DFT results

r²SCAN, harmonic run on corundum-type Mg4Ta2O9, element: Mg finished: RMS displacement of Mg along one axis at 298 K (r2SCAN) = 0.072 angstrom
r²SCAN, harmonic run on MgHf3N4 in R-3m, No. 166, element: Mg finished: RMS displacement of Mg along one axis at 298 K (r2SCAN) = 0.073 angstrom